| Crystal | Method | Result |
|---|---|---|
| Pt2Ge (11-21) on a ScPtSb (110) substrate | r2SCAN+rVV10 | shortest distance across 2.56 Å; interface dipole 1.12 eV |
| HfN (100) on a CaMoO4 (001) substrate | r2SCAN+rVV10 | shortest distance across 1.95 Å; interface dipole -1.90 eV |
| CuS2 (110) on an YScO3 (001) substrate | r2SCAN+rVV10 | shortest distance across 1.95 Å; interface dipole 0.569 eV |
| TaS2 (0001) on a KNdS2 (10-14) substrate | r2SCAN+rVV10 | shortest distance across 3.19 Å; interface dipole 1.11 eV |
| OsP2 (010) on a Si (100) substrate, lattice match 3 | r2SCAN+rVV10 | shortest distance across 2.24 Å; interface dipole 0.0181 eV |
| Cu3Au (111) on a CaAl4O7 (100) substrate | r2SCAN+rVV10 | shortest distance across 1.92 Å; interface dipole 1.46 eV |
| Al (111) on a BiTaO4 (100) substrate, lattice match 2 | r2SCAN+rVV10 | shortest distance across 1.78 Å |
| tetragonal MoO2 (101) on an AlP (110) substrate | r2SCAN+rVV10 | shortest distance across 1.76 Å; interface dipole -1.51 eV |